Q: What does rev-vdW-DF2 give for H2O adsorbed on Ni/Si-terminated NiSi(111)?
A: The d$_{min}$(O–Si), adsorbate O to surface Si is 1.99 angstrom and the length of the O–H bond in the adsorbed state is 0.99 angstrom.

Task: estimate the rev-vdW-DF2 result for O$_{2}$ on Si-terminated tetragonal MoSi$_{2}$(112) with 12.1 preadsorbed O atoms per nm² (surface cell area 1.24 nm²) (remark: the surface itself rearranges; it may split as it lands; the layer has a lower arrangement that the search missed; may include a further rebuilding of the surface).
Answer: d$_{min}$(O–Si), adsorbate O to surface Si 1.70 angstrom and length of the O–O bond in the adsorbed state 1.50 angstrom

Q: What does rev-vdW-DF2 give for CH3O adsorbed on Co/Si-terminated CoSi2(110)?
A: The d$_{min}$(O–Si), adsorbate O to surface Si is 1.84 angstrom, the length of the C–H bond in the adsorbed state is 1.10 angstrom and the length of the C–O bond in the adsorbed state is 1.45 angstrom.

Task: estimate the rev-vdW-DF2 result for adsorbed COOH on Si-terminated C54-TiSi$_{2}$(111).
Answer: d$_{min}$(O–Si), adsorbate O to surface Si 1.82 angstrom, d$_{min}$(C–Ti), adsorbate C to surface Ti 2.19 angstrom, d$_{min}$(C–Si), adsorbate C to surface Si 2.39 angstrom, length of the longest O-C bond within the adsorbed species 1.34 angstrom and length of the O–H bond in the adsorbed state 0.98 angstrom

Task: estimate the r²SCAN+rVV10 result for SO$_{2}$ adsorbed on the clean, buckled-dimer Si(100)-p(2×2) surface (coverage 0.85 × 10¹⁴ cm⁻², molecular state).
Answer: d$_{min}$(O_ads-Si_surf) 1.71 angstrom and largest S-O bond length change upon adsorption 0.225 angstrom

Task: estimate the rev-vdW-DF2 result for OH adsorbate on Si-terminated RhSi(011) with the MnP structure (lattice axes b < a < c).
Answer: d$_{min}$(O–Si), adsorbate O to surface Si 1.66 angstrom and length of the O–H bond in the adsorbed state 0.97 angstrom

Q: What does rev-vdW-DF2 give for atomic O adsorbed on Si-terminated ZrSi2(021) (axes c < a < b)?
A: The d$_{min}$(O–Si), adsorbate O to surface Si is 1.71 angstrom and the d$_{min}$(O–Zr), adsorbate O to surface Zr is 2.24 angstrom.

Task: estimate the rev-vdW-DF2 result for SiH2OC(CH3)(CHC(CH3)(O)) adsorbed on Si-terminated PtSi(011) (axes b < a < c) (remark: some starts fell apart, so it may be short-lived).
Answer: d$_{min}$(O–Si), adsorbate O to surface Si 1.68 angstrom, d$_{min}$(C–Si), adsorbate C to surface Si 1.99 angstrom, d$_{min}$(Si–Pt), adsorbate Si to surface Pt 2.42 angstrom, length of the longest C-C bond within the adsorbed species 1.53 angstrom, length of the longest C-O bond within the adsorbed species 1.42 angstrom and length of the O–Si bond in the adsorbed state 1.67 angstrom

Q: What does rev-vdW-DF2 give for SiCl$_{3}$OC(CH$_{3}$)(CHC(CH$_{3}$)(O))* on Si-terminated IrSi(011) (b < a < c setting) (remark: a lower, chelated state may have been missed)?
A: The d$_{min}$(O–Si), adsorbate O to surface Si is 1.70 angstrom, the d$_{min}$(C–Si), adsorbate C to surface Si is 1.97 angstrom, the length of the longest C-C bond within the adsorbed species is 1.52 angstrom, the length of the longest C-O bond within the adsorbed species is 1.46 angstrom, the length of the O–Si bond in the adsorbed state is 1.60 angstrom and the length of the longest Si-Cl bond within the adsorbed species is 2.05 angstrom.

Q: What does r²SCAN+rVV10 give for EtCOOH adsorbed on dried amorphous SiO2, with strained, exposed Si and 1.4 free OH per nm² (coverage 0.69 × 10¹⁴ cm⁻², molecular state) (remark: one small patch, and a learned potential made the glass; the surface is metastable, as it has a lower form; at best metastable, as a reacted form is lower in r2SCAN+rVV10)?
A: The d$_{min}$(O_ads-Si_surf) is 1.76 angstrom, the shortest hydrogen-to-acceptor distance, O-H···O, with the H from the adsorbate is 1.34 angstrom, the largest O-H bond length change upon adsorption is 0.124 angstrom, the largest C-O bond length change upon adsorption is -0.091 angstrom and the largest C-C bond length change upon adsorption is 0.022 angstrom.

Q: What does rev-vdW-DF2 give for SiH$_{3}$OC(CH$_{3}$)(CHC(CH$_{3}$)(O))/NiSi$_{2}$(111) (Si-terminated) (remark: a lower, chelated state may have been missed)?
A: The d$_{min}$(O–Si), adsorbate O to surface Si is 1.70 angstrom, the d$_{min}$(C–Si), adsorbate C to surface Si is 1.99 angstrom, the length of the longest C-C bond within the adsorbed species is 1.53 angstrom, the length of the longest C-O bond within the adsorbed species is 1.45 angstrom, the length of the O–Si bond in the adsorbed state is 1.66 angstrom and the length of the longest Si-H bond within the adsorbed species is 1.50 angstrom.

Task: estimate the rev-vdW-DF2 result for acac adsorbed on Co/Si-terminated CoSi(100) precovered with 15.4 Si per nm² (1.56 nm² cell, acac: acetylacetonate) (remark: the surface itself rearranges; an adsorbed state may be short-lived; the layer is metastable).
Answer: d$_{min}$(O–Si), adsorbate O to surface Si 1.67 angstrom, d$_{min}$(C–Si), adsorbate C to surface Si 2.02 angstrom, length of the longest C-C bond within the adsorbed species 1.53 angstrom and length of the longest C-O bond within the adsorbed species 1.45 angstrom

Q: What does rev-vdW-DF2 give for atomic O adsorbed on Mo(110) precovered with 16.9 Si per nm² (1.12 nm² cell) (remark: the surface itself rearranges; the layer rearranges into a higher form than its reference, and a lower one may exist)?
A: The d$_{min}$(O–Si), adsorbate O to surface Si is 1.67 angstrom.

Task: estimate the r²SCAN+rVV10 result for atomic O adsorbed on Si0.5Ge0.5(100), with OH on each dimer's Si and H on its Ge, on alternate sides of the row (0.82/nm² coverage) (remark: one random arrangement of the alloy; a bond of the surface opens).
Answer: d$_{min}$(O_ads-Si_surf) 1.63 angstrom

Task: estimate the rev-vdW-DF2 result for SiH$_{2}$OH* on Si-terminated t-WSi$_{2}$(112) (remark: some starts fell apart, so it may be short-lived).
Answer: d$_{min}$(O–Si), adsorbate O to surface Si 1.81 angstrom, d$_{min}$(Si–W), adsorbate Si to surface W 2.52 angstrom, shortest adsorbate-surface Si-Si bond length 2.65 angstrom, length of the O–H bond in the adsorbed state 0.98 angstrom, length of the O–Si bond in the adsorbed state 1.89 angstrom and length of the Si–H bond in the adsorbed state 1.50 angstrom

Task: estimate the r²SCAN+rVV10 result for butanal adsorbed on amorphous Si2N2O with 1.7 NH2, 3.4 OH and 3.4 NH per nm² (coverage 0.85 × 10¹⁴ cm⁻², molecular state) (remark: one small patch, and a learned potential made the glass; the surface is metastable, as it has a lower form).
Answer: d$_{min}$(O_ads-Si_surf) 1.70 angstrom, d$_{min}$(C_ads-N_surf) 1.47 angstrom, minimum H-bond length, surface O-H···O (H···acceptor distance) 1.94 angstrom, largest C-O bond length change upon adsorption 0.219 angstrom, largest C-H bond length change upon adsorption -0.018 angstrom and largest C-C bond length change upon adsorption 0.013 angstrom